Simulation summary

Rb2AuCuO2 [C2/m] | PBE+U+D4 | lowest optical phonon frequency at Γ (imaginary shown as negative): 34.96 cm-1
InAlSb2 [No. 115] | PBE | lowest optical phonon frequency at Γ (imaginary shown as negative): 51.84 cm-1
Ta2MoRu3Si3 [No. 38] | PET-OMAD-S (machine-learned potential) | lowest optical phonon frequency at Γ (imaginary shown as negative): 92.73 cm-1
Ba2SbNbO6 [Amm2] | MACE-MPA-0 (machine-learned potential) | lowest optical phonon frequency at Γ (imaginary shown as negative): -74.25 cm-1